RuFeLaBaO6 (P-42c, no. 112); DFT-r2SCAN; density: 6.976 g/cm³; mean distance to the nearest neighbour: 2.115 Å; lattice constant a: 5.627 Å; lattice constant c: 7.957 Å
Ga3Al5Sb4As4 (Cm, no. 8); CAM-B3LYP; calculated smallest direct gap: 2.988 eV
Nb2NiAl3 (R-3m); DFT-r2SCAN; elastic constant C33: 333.0 GPa; elastic constant C44: 117.8 GPa; Poisson's ratio (Hill average): 0.214; longitudinal speed of sound in a polycrystal: 7.360 km/s; transverse speed of sound in a polycrystal: 4.437 km/s; elastic Debye temperature: 594.8 K
NbYS4 (I4_1/a, no. 88); DFT-HSE06; calculated band gap: 1.73 eV
Li2AgF3 (P-3m1), at 3 GPa; DFT-PBEsol; calculated band gap: 2.10 eV
Zn7MgTe8 (I-42m, no. 121); TM (remark: doubtful: it includes the strain energy of another functional's geometry); formation energy: -0.40 eV per atom
CBr4 (C2/c, no. 15), pressurized to 8 GPa; HSE06+D3; lattice constant a: 10.28 Å; lattice constant b: 4.890 Å; lattice constant c: 9.637 Å; density: 5.128 g/cm³; mean distance to the nearest neighbour: 1.911 Å
CoCdF5 (Immm, no. 71), alternating spin-up and spin-down (001) planes; SCAN; magnetic moment: 0.00 μB per atom